| Formula | System | Theory | Remark | Highest potential energy of any trajectory frame, referenced to the ideal crystal [eV] |
|---|---|---|---|---|
| Sb2Te3 | lattice Te atom given an initial recoil energy, tetradymite structure, 3 bonded Sb neighbours, 140-atom simulation cell, 0 K, lattice from r2SCAN+rVV10, PKA velocity along [0.68 -1 0.32 0.05], misaligned 28° from the nearest bond direction, straight-line closest approach 1.2 Å to the Te atom 4.1 Å downstream, single MD trajectory after a 18.8 eV recoil | HSE06 on r²SCAN geometries | not checked against measurements | 11.46 |